Calculated properties

Calculations on orthorhombic Sc11Pt4Al9 (space group Cmmm, no. 65) with r²SCAN yield a bandgap calculated with spin–orbit coupling (SOC) of 0.00 eV.
With r2SCAN+rVV10, we obtain for triclinic C9H7Mo2N7O6 (space group P-1, no. 2) an elastic constant C11 of 27.7 GPa, an elastic constant C12 of 12.6 GPa, an elastic constant C13 of 23.9 GPa, an elastic constant C22 of 77.2 GPa, an elastic constant C23 of 4.4 GPa and an elastic constant C33 of 57.8 GPa.
With r²SCAN, we obtain for YNbNi2Sn2 (space group Pmn21) a Sn 5s orbital occupancy per atom of 1.3, a centroid of the occupied Sn 5s PDOS (E_VBM = 0) of -7.61 eV, a Sn 5p orbital occupancy per atom of 3.1 and a centroid of the occupied Sn 5p PDOS (E_VBM = 0) of -2.41 eV.
With r²SCAN, we obtain for orthorhombic CeFe2Al8 (space group Pbam, no. 55) a net magnetic moment μ of 0.00 μB per atom.